{"compound": "m-ZrO2", "system": "point defect Se_O, on the O site with 4 Zr neighbours at a mean 2.21 Å, net spin 1 μB at charge +5 and 0 μB at charge +4", "method": "HISS", "remark": "it has rearranged away from the named sites; one charge is never the lowest (negative U); an unsure charge correction; the host itself traps this carrier about as well; this method missed its lab check", "E(+5/+4) - E_VBM [eV]": 0.63, "E_CBM - E(+5/+4) [eV]": 5.51}
{"compound": "α-cristobalite SiO2(101) surface with 4.9 NH2/nm²", "system": "band of the rock of NH2 bonded to Si (mixed with the motion of the slab's own bonds; 7 modes per cell) at the reacting site before the step N-H* + HfCl4 → N-HfCl3* + HCl, 1.6 nm² cell", "method": "r2SCAN+rVV10", "remark": "such values missed their lab check in r2SCAN+rVV10; one of several forms of this termination", "ν̃_harm of the band's lowest-wavenumber component [cm^-1]": 913, "max. harmonic freq. in the band [cm^-1]": 923}
{"compound": "Ge(100)-(2×1), with one H on each dimer atom", "system": "etch step (*Ge)2(*GeH)Ge• + COF2(g) → (*Ge)2(*GeH)GeF + COF(g) (the dangling bond taking F from COF2), 1.28 nm² cell", "method": "transition-state theory on r2SCAN+rVV10", "remark": "this method missed its lab check on barriers; semilocal DFT tends to lower or remove radicals' barriers", "log base 10 of the number of barrier crossings per second per open site from the gas at 25 °C and 1 Torr": -13.6, "log base 10 of the number of barrier crossings per second per open site from the gas at 250 °C and 1 Torr": -6.6, "log base 10 of the number of barrier crossings per second per open site from the gas at 600 °C and 1 Torr": -2.6, "decadic logarithm of the barrier-crossing rate constant in s⁻¹ from the adsorbed state at 25 °C": -6.7, "decadic logarithm of the barrier-crossing rate constant in s⁻¹ from the adsorbed state at 250 °C": 1.6, "decadic logarithm of the barrier-crossing rate constant in s⁻¹ from the adsorbed state at 600 °C": 6.1}
{"compound": "hydroxylated β-Ga2O3(010), with 5.8 terminal OH and 5.8 bridging OH per nm²", "system": "surface O atom (bonded to H and Ga, and to Ga of the adsorbate; 0.3 Å below the adsorbate-free surface's top heavy atom) beside the adsorbed product of the step O-GaEt2* + H2O → O-GaEt(OH)* + C2H6 (earlier: GaEt3 binds at O-H and loses Et as C2H6), coverage 0.73 per nm²", "method": "PBEsol ΔSCF on r2SCAN+rVV10 geometries", "remark": "its lab check passed, but had no case like this; the product may have lower forms", "E_B(O 1s) (adsorbate-free surface E_vac = 0, calibrated to one experimental line) [eV]": 537.78, "ΔBE(O 1s) vs. the substrate peak [eV]": 2.01}
{"compound": "cubic Y2O3", "system": "Si_Y-Si_Y associate, in its lowest form at each charge", "method": "HSE", "remark": "not checked against measurements", "relaxation volume in charge state +2 with the Fermi level at the valence band maximum [Å^3]": -25.2, "ΔV_rel (q = +2, E_F = E_C) [Å^3]": -15.9, "lowest (most negative or least positive) strain derivative of the formation energy among defect orientations, (001) biaxial tension, charge state +2, Fermi level at the valence band maximum [meV/%]": 107, "maximum dE_f/dε over defect orientations for biaxial tensile strain in the (001) plane, q = +2, E_F at the VBM [meV/%]": 338, "strain sensitivity of the defect formation energy under [110] uniaxial tensile stress, signed minimum over orientations (q = +2, Fermi level at VBM) [meV/%]": -18, "formation energy change per unit tensile strain under [110] uniaxial stress, highest value over orientations, q = +2, E_F at the valence band maximum [meV/%]": 156}
{"compound": "C on Si's site with added H near the interface of HfO2 on Si(001)", "system": "3.2 Å into the Si from interface 1, the upper (001) face of Si against HfO2", "method": "HSE", "remark": "one site in one model", "net spin moment of the cell at charge 0 [μB]": 1, "Hirshfeld spin population of the most spin-polarized atom, Si, charge state 0 [μB]": 0.54}
{"compound": "CF3C(O)CC(CF3)O adsorbed on Ir(100)", "method": "rev-vdW-DF2", "remark": "this method missed its lab check", "E_form using H2O, CH4, HF and H2 gases as references [eV]": 8.30}
{"compound": "V_S–2H complex near the a-Al2O3/monolayer MoS2 interface", "system": "1.5 Å into the monolayer MoS2 from interface 1", "method": "HSE06+D3(BJ)", "remark": "one site in one model; this method missed its lab check", "Fermi-contact term A_iso for Mo-95, atom of highest spin density, q = 0 [MHz]": 28.4}
{"compound": "amorphous gallium zinc oxide with an atomic Ga:Zn ratio of 2:1", "system": "Ga atom (bonded to 4 O; 2.67 Å from the defect) at an O vacancy (charge +2; the missing O was bonded to 2 Ga and 1 Zn; nearest metals Zn at 2.2 Å, Ga at 2.7 Å, Ga at 3.3 Å, Ga at 3.5 Å and Zn at 3.5 Å)", "method": "r²SCAN", "remark": "such values missed their lab check; a learned potential made the glass", "⁷¹Ga quadrupole coupling C_Q (eQV_zz/h) [MHz]": -14.5, "quadrupolar asymmetry parameter η_Q": 0.76}
{"compound": "polar Pca2₁ ZrO2 containing Sc on 12.5% of cation sites together with compensating O-site vacancies on 3.12% of O sites", "system": "(111) film at 0% biaxial strain, one quasi-random Zr28Sc4O62 cell", "method": "DFT-LDA", "remark": "not checked against measurements; the polar phase is strongly distorted", "lattice parameter a [Å]": 5.155, "lattice constant b [Å]": 5.025, "c [Å]": 5.051}
{"compound": "oxygen atom transfer between RhCl(PF3)2 and N2O to give RhOCl(PF3)2 and N2 in the gas phase", "method": "ωB97X-D3(BJ)", "q_Hirshfeld(Rh) in the first reactant [e]": 0.13, "N–O interatomic distance for the bond undergoing reaction in the second reactant [Å]": 1.18, "MBO(N–O) for the reacting bond in the second reactant": 1.74, "Hirshfeld charge of the reacting N atom in the second reactant [e]": 0.22}
{"compound": "amorphous Ga-Zn oxide (Ga:Zn = 5:1)", "system": "Ga atom (bonded to 4 O; to 5 O without the defect; 3.02 Å from the defect) at interstitial H (charge -1; as H on metal; nearest metals Ga at 1.6 Å, Ga at 1.6 Å, Ga at 2.9 Å, Ga at 3.0 Å and Ga at 3.3 Å)", "method": "LAK on r2SCAN geometries", "remark": "such values missed their lab check; a learned potential made the glass; usually not the lowest form at this charge", "⁷¹Ga quadrupole coupling C_Q (eQV_zz/h) [MHz]": -14.0}
{"compound": "V at the (10-12)[1-210] symmetric tilt grain boundary in hcp Ru", "system": "substituting for Ru 1.3 Å from the boundary plane, one solute atom per 0.69 nm²", "method": "r²SCAN", "remark": "this method missed its lab check", "segregation energy relative to a substitutional site in bulk Ru (negative = favorable segregation) [eV]": -0.19}
{"compound": "Sn-doped antipolar orthorhombic Pbca ZrO2 with 6.25% of the cation sites occupied by Sn", "system": "clamped to the polar phase's (001) plane at -2% biaxial strain, in its own lowest orientation, one quasi-random Zr30Sn2O64 cell", "method": "HSE06 on r2SCAN+rVV10 geometries", "remark": "not checked against measurements", "calculated bandgap energy (counting any defect levels) [eV]": 5.26}
{"compound": "an As dangling bond (backed by two Ga and one As) with S in place of the As near the interface of Al2O3 on As-terminated GaAs(001)", "system": "1.2 Å into the GaAs from interface 2, the lower As-terminated (001) face of GaAs against Al2O3", "method": "HSE", "remark": "one site in one model; not checked against measurements", "passivation reaction energy (negative if exothermic) exchanging atoms with orthorhombic S8 and grey As (Fermi level at mid-gap of GaAs) [eV]": -0.21}
{"compound": "hydroxylated monoclinic HfO2(-111), with 2.3 terminal OH and 2.3 bridging OH per nm²", "system": "band of the bend of OH bonded to two Hf (the 4th highest in wavenumber of 6 such; one mode per cell) at the reacting site after the step O-H* + TaCl5 → O-TaCl4* + HCl, 1.3 nm² cell", "method": "rev-vdW-DF2", "remark": "such values missed their lab check in r2SCAN+rVV10; the product may have lower forms", "harmonic vibrational frequency [cm^-1]": 861}